| Compound | Space group | Case | Functional | Remark | Result |
|---|---|---|---|---|---|
| bare W(110) | - | tricarbonyl(cycloheptatriene)molybdenum adsorbed on a full inhibitor layer of trimethoxy(propyl)silane (bound by Si(nPr)(OMe)3 → SiC5H13O2* + CH2O* + ½ H2; 2.0 per nm²), less one molecule per cell,, 1.48 nm² cell, gas at 10 Pa | transition-state theory on rev-vdW-DF2//r²SCAN+rVV10 | not checked against measurements; the adsorbed molecule has taken so much charge that it has all but reacted; the reference layer relaxed to a lower form; with estimated vibrations | log₁₀ of the equilibrium fractional surface coverage of the undissociated molecule at 250 °C, reactions excluded 0.0 |
| Cl* on Si(100)-(2×1) (1 OH + 1 H per dimer, all OH on the same side of the row) | - | coverage of 0.85 nm⁻² | RPBE-D3//r²SCAN+rVV10 | not checked against measurements; a bond of the surface opens | binding energy to the surface (negative if bound) -2.04 eV; adsorption energy per half Cl2 molecule consumed, free Cl2 as reference -0.74 eV |
| Ru | P63/mmc | Cd on Ru's site | LAK + defect scattering theory | - | Tr(Δρ0)/(3c) (c → 0) 6.48 μΩ cm per at.% |
| a-InGaZnO (In:Ga:Zn = 2:1:1) | - | O atom (bonded to 1 Ga and 2 Zn; 3.82 Å from the defect) at an O vacancy (charge +2; the missing O was bonded to 3 In; nearest metals In at 2.2 Å, In at 2.5 Å, Ga at 2.7 Å, Zn at 2.7 Å and Zn at 2.8 Å) | HSE06 on r²SCAN geometries | such values missed their lab check; a learned potential made the glass; includes a lasting rearrangement of the glass | ¹⁷O quadrupole coupling C_Q (eQV_zz/h) 4.96 MHz |
| CuAu-I ordered InGaAs2 | P-4m2, no. 115 | Si-on-Ga substitution, In and Ga in alternate (001) planes (the real alloy is mostly random), charge +1, atom: In with 4 As at 2.62 to 2.66 Å, 4.2 Å from the defect | r²SCAN | - | net Bader charge on In in the ground state 0.71 e; change in In Bader charge relative to the perfect crystal 0.00 e |
| polar orthorhombic (Pca21) Hf0.5Zr0.5O2 with Y on 6.25% of the cation sites, Sc on 6.25% of the cation sites and compensating vacancies on 3.12% of the O sites | - | stress-free, one quasi-random Hf14Zr14Y2Sc2O62 cell, lowest unconstrained path found for polarization reversal in 32 formula units | r²SCAN+rVV10 | the polar phase is strongly distorted | volume per cation at the transition state 33.80 Å^3; calculated bandgap energy (at the transition state) 4.13 eV |
| Ti substituting for Si at the coincidence interface of C54 TiSi2(001) with Ti-terminated TiN(111) | - | a single antisite atom per 1.38 nm², 7:19 in-plane cell ratio, misoriented by 4.2°, TiN strained -3.1%/-3.6%, shortest axis taken as a and longest as c | GGA-PBEsol | the same calculation in r2SCAN missed its lab check; an idealized interface, with no sites tried inside the TiN; a lower, rearranged form isn't counted; the host has moments that may be an artifact; the interface was relaxed in a higher electronic state; the conductor would break within itself first | Rice–Wang ΔW_sep per antisite atom, antisite on the TiN fracture surface (negative = embrittling) 1.40 eV |
| gas-phase dissociative ionization e⁻ + SbMe2(SMe) → SbMe(SMe) + CH3⁺ + 2 e⁻ | - | - | B2GP-PLYP-D3(BJ)//ωB97X-D3(BJ) | not checked against measurements | thermochemical onset at 0 K 12.11 eV |